- ZrC (Fm-3m), Pt on C's site: PBEsol on r2SCAN geometries (remark: not checked against measurements) solution energy (against bulk Pt and diamond) 3.48 eV
- polar orthorhombic (Pca21) Hf0.25Zr0.75O2 with Mg on 6.25% of the cation sites and compensating vacancies on 3.12% of the O sites, fully relaxed, single Zr23Hf7Mg2O62 SQS: r2SCAN (remark: not checked against measurements) Hill bulk modulus 201 GPa, Hill shear modulus 94 GPa